1. Zn2Zr3 (C2/m, #12): DFT (r2SCAN) interband ε2 (3 eV) 17, interband ε2 (5 eV) 7.0
2. GaAuSc (P-6m2, #187): DFT (r2SCAN) resistivity times mean free path along worst axis 25.0 ×10⁻¹⁶ Ω m²
3. SnRbClF2 (Cm, #8): r2SCAN+rVV10 electrons per atom (filled shells, Rb 4p) 6.0, band centre from the valence band top (filled shells, Rb 4p) -9.36 eV, electrons per atom (filled shells, Sn 5s) 1.7, band centre from the valence band top (filled shells, Sn 5s) -3.56 eV, electrons per atom (filled shells, Sn 5p) 1.0, band centre from the valence band top (filled shells, Sn 5p) -2.93 eV
4. half-Heusler CoZrSb (F-43m, #216): r2SCAN shifted to the HSE06 gap refractive index at long wavelengths 3.88, electronic permittivity 15.1, refractive index at 589 nm 4.70, onset of direct absorption at 1 per μm 2.52 eV, computed onset above band gap 0.96 eV, onset of direct absorption at 10 per μm 2.58 eV
5. Ga5P3Se2S (Pmm2, #25): r2SCAN + SOC valence spin splitting 0.00 meV, valence spin splitting coefficient α 0.14 eV Å, conduction spin splitting 0.00 meV, conduction spin splitting coefficient α 0.14 eV Å
6. C7H13CoN12 (P-1, #2): hybrid DFT (HSE06) computed least direct gap 3.61 eV, computed band gap with spin-orbit coupling 3.60 eV
7. Y4ZrSb5 (I4/m): r2SCAN+rVV10 electrons per atom (filled shells, Y 4d) 2.1, electrons per atom (filled shells, Zr 4d) 2.9, band centre from the Fermi level (filled shells, Zr 4d) -2.72 eV, electrons per atom (filled shells, Sb 5s) 1.5, band centre from the Fermi level (filled shells, Sb 5s) -9.64 eV, electrons per atom (filled shells, Sb 5p) 3.9
8. Al5Ag5La2 (Pmmm, #47): DFT (r2SCAN) nearest neighbours (Ag–Al) 2.70 Å, nearest neighbours (La–Ag) 3.14 Å